compound & theory & r‡(N–N), breaking bond [Å] & abs(ν_imag) at the TS, rigid slab [cm^-1] & Bader charge on the adsorbate in the transition state (net) [e] & ZPE(TS) − ZPE(reactant state) [eV] \\
\hline
N-transfer step from adsorbed NHN to the Mo(321) surface, NHN* → NH* + N* & rev-vdW-DF2 & 1.63 & 480 & -1.48 & -0.04 \\